crystal, space group, case, functional, remark, result
bixbyite In2O3, Ia-3, "interstitial O next to interstitial O, charge +1, spin 1/2, about C1 symmetry, nucleus: In with 6 O at 2.09 to 2.23 Å, 2.2 Å from the atom with the most spin", HSE06, -, NQCC of ¹¹⁵In 222 MHz; η 0.33; atomic spin population (Voronoi partitioning) -0.002 electrons; s-orbital spin population in the atom's PAW sphere -0.001 electrons; local p-channel spin population (PAW-sphere projection) -0.003 electrons
InGaZnO4, P2/m, "Si on Ga's site next to interstitial F, Ga and Zn ordered in rows, charge +1, spin 1/2, about C1 symmetry, nucleus: In with 6 O at 2.15 to 2.25 Å, 4.93 Å from the atom with the most spin", DD-PBE0 on HSE06 geometries, "a lower, rearranged state exists", NQCC of ¹¹⁵In 194 MHz; atomic spin population (Voronoi partitioning) -0.001 electrons